Computed values

| compound | space group | case | method | remark | distance from the Au atom to its nearest neighbour, O (charge -1) [Å] | displacement of the Au atom from the lattice site (charge -1) [Å] | distance from the Au atom to its nearest neighbour, O (charge -2) [Å] | displacement of the Au atom from the lattice site (charge -2) [Å] | distance from the Au atom to its nearest neighbour, O (charge -3) [Å] | displacement of the Au atom from the lattice site (charge -3) [Å] |
|---|---|---|---|---|---|---|---|---|---|---|
| rhombohedral Pb2ZrTiO6 | R3m | Au_Zr | DD-RSH-CAM | this charge state isn't settled | 1.96 | 0.24 | 1.95 | 1.08 | 1.95 | 1.18 |